DFT results

At the rev-vdW-DF2 level, the reaction CH2C(CH2)CH2O* + O* → CH2C(CH2)CHO* + OH* on the Ru(10-11) surface (remark: not checked against measurements) shows a reaction energy E_rxn, non-interacting separate adsorbates of 0.02 eV.